fluorine substituting for oxygen in amorphous indium gallium zinc oxide (In:Ga:Zn = 3:1:1) (Fermi level at the conduction band edge, reference states ½F$_{2}$ and ½O$_{2}$, oxygen site with original nearest neighbors Zn (1.92 Å) and In (2.06, 2.08 Å)) was studied in HSE06 (relaxed in HSE06) (remark: a learned potential made the glass; not checked against measurements; one site in one model), where its charged-state formation energy (q = +1) equals -1.26 eV.

an interstitial H2O (molecular or as 2 OH) in a-In-Ga-Zn-O with In:Ga:Zn = 4:2:3 (at a site beside a void where it rests at charge 0 as two hydroxyls, with O bonded to Zn at 2.12 Å, In at 2.18 Å, In at 2.21 Å, and O bonded to In at 2.19 Å, In at 2.25 Å, In at 2.43 Å, Fermi level at the conduction band minimum, against water vapour) was studied in HSE06 (relaxed in HSE06) (remark: a learned potential made the glass; not checked against measurements, and a related check on crystals missed; without dispersion; one site in one model), where its charged-state formation energy (q = 0) equals -0.90 eV.

Within DFT (r2SCAN), a substitutional nitrogen impurity (N_O) in low-density (5.24 g cm⁻³) amorphous InGaZnO$_{4}$ (on a threefold O site with Ga (1.82, 1.89 Å) and Zn (2.03 Å) neighbors in the defect-free host, Fermi energy at the conduction band edge, with respect to ½N$_{2}$ and ½O$_{2}$) (remark: a learned potential made the glass; not checked against measurements, and a related check on crystals missed; a single hole may be bound too weakly; one site in one model) is found to have a charged-state formation energy (q = 0) of 4.55 eV.

Within RPBE//rev-vdW-DF2, CH$_{3}$CHCH on the Sc/Si-terminated ScSi(010) surface (c < a < b setting) (remark: the same calculation in rev-vdW-DF2 missed its lab check; the program warned about an electronic state) is found to have an energy of formation from CH$_{4}$(g) and H$_{2}$(g) of 3.14 eV.

Within rev-vdW-DF2, CH₂NCC on Ni/Si-terminated NiSi(111) (remark: this method missed its lab check) is found to have a ΔE$_{f}$ (vs. CH$_{4}$(g), NH$_{3}$(g), H$_{2}$(g)) of 4.51 eV.

Within rev-vdW-DF2, Ru(cyclo-CCHCHCHCH)(CH$_{3}$)(CO)$_{2}$ adsorbed on the Ru(0001) surface (remark: this method missed its lab check) is found to have an energy of formation from Ru(s), CH$_{4}$(g), H$_{2}$O(g) and H$_{2}$(g) of 6.85 eV.

Within rev-vdW-DF2, Al(Me-amd)(CH3) adsorbed on Al/Ni-terminated NiAl(110) (Me-amd: N,N'-dimethylacetamidinate) (remark: this method missed its lab check) is found to have an energy of formation from Al(s), CH$_{4}$(g), NH$_{3}$(g) and H$_{2}$(g) of 2.49 eV.

Within optB88-vdW//rev-vdW-DF2, IrO(acac) adsorbed on Ir(111) (acac: acetylacetonate) (remark: the same calculation in rev-vdW-DF2 missed its lab check) is found to have an energy of formation from Ir(s), CH$_{4}$(g), H$_{2}$O(g) and H$_{2}$(g) of 5.68 eV.

Within r2SCAN+rVV10//rev-vdW-DF2, HCO adsorbed on the Rh(111) surface precovered with 6.0 × 10^14 CO/cm² (supercell area of 1.01 nm²) (remark: the same calculation in rev-vdW-DF2 missed its lab check on clean surfaces; the slab's lower magnetic state isn't used) is found to have a ΔE$_{f}$ (vs. CH$_{4}$(g), H$_{2}$O(g), H$_{2}$(g)) of 1.27 eV.

cyclo[CH(SiCl)CHCHCHCH] adsorbed on Si-terminated ZrSi2(021) (axes c < a < b) was studied in RPBE//rev-vdW-DF2 (remark: the same calculation in rev-vdW-DF2 missed its lab check), where its formation energy relative to HCl(g), SiH$_{4}$(g), CH$_{4}$(g) and H$_{2}$(g) equals 5.94 eV.

Within DFT (r2SCAN), the Mo adatom on bcc Mo(111) (ideal cut) (remark: not checked against measurements; this ideal face wouldn't be stable in equilibrium) is found to have a bulk-referenced formation energy of 0.10 eV.

adsorbed BBB on Al/Sc-terminated Al$_{3}$Sc(111) was studied in optB88-vdW//rev-vdW-DF2 (remark: the same calculation in rev-vdW-DF2 missed its lab check), where its energy of formation from BH$_{3}$(g) and H$_{2}$(g) equals -0.84 eV.

Mo(cyclo[CCHCHCHCHCH]) adsorbed on Si-terminated tetragonal MoSi2(112) precovered with 9.7 Si per nm² (supercell area of 1.24 nm²) was studied in RPBE//rev-vdW-DF2 (remark: the same calculation in rev-vdW-DF2 missed its lab check on clean surfaces; the surface itself rearranges; the layer rearranges into a lower form than its reference), where its formation energy referenced to solid Mo and gas-phase CH$_{4}$ and H$_{2}$ equals 7.04 eV.

HfCp adsorbed on Si-terminated HfSi(210) (axes b < c < a) was studied in r2SCAN+rVV10//rev-vdW-DF2 (remark: the same calculation in rev-vdW-DF2 missed its lab check), where its formation energy referenced to solid Hf and gas-phase CH$_{4}$ and H$_{2}$ equals 5.02 eV.

O_i defect in amorphous In-Zn oxide, cation ratio In:Zn = 1:1 (at a site where it rests at charge 0 as a peroxide ion, with O bonded to In at 2.19 Å, In at 2.23 Å, In at 2.30 Å, and O bonded to Zn at 1.99 Å, In at 2.27 Å, Fermi level at the conduction band minimum, against ½O2) was studied in HISS (remark: a learned potential made the glass; not checked against measurements, and a related check on crystals missed; one site in one model; includes a lasting rearrangement of the glass), where its charged-state formation energy (q = -2) equals -1.51 eV.

O_i defect in amorphous In-Ga oxide, cation ratio In:Ga = 2:1 (site hosting a peroxide anion at net defect charge 0, cation–O distances 1.88 Å (Ga) and 2.39 Å (In) for one atom, 1.90 Å (Ga) and 2.23 Å (In) for the other, electron chemical potential at the CBM, ½O$_{2}$ reference state) was studied in DFT (r2SCAN) (remark: a learned potential made the glass; not checked against measurements, and a related check on crystals missed; a single hole may be bound too weakly; one site in one model; a lower form of another sort isn't counted), where its charged-state formation energy (q = -1) equals 0.46 eV.